Simulation summary

DFT-PBEsol predicts that wurtzite AlN [P6₃mc] (+3% [1-100]/[11-20] shear strain) has an average electron effective mass of 0.30 m_0. DFT-PBEsol predicts that GaAl4N5 [Imm2] (remark: doubtful) has an average electron effective mass of 0.37 m_0. TASK predicts that HfTi₃Si₂C₆ [P3m1] has an average electron effective mass of 0.74 m_0. HSE06+D3 gives CO₂ [P4₂/mnm] an average electron effective mass of 0.71 m_0. rev-vdW-DF2 gives VNO₅ [P4/nmm] an average electron effective mass of 1.77 m_0. DFT-HSE06 predicts that fergusonite YNbO₄ [C2/c] (+2.25% [100]/[010] shear strain) has an average electron effective mass of 1.28 m_0. optB88-vdW predicts that C6H10Cl4N4Ni [P-1] (remark: doubtful) has an average electron effective mass of 2.43 m_0. DFT-r2SCAN gives Pb2ScTaO6 [P4/mmm] (remark: doubtful) an average electron effective mass of 0.47 m_0.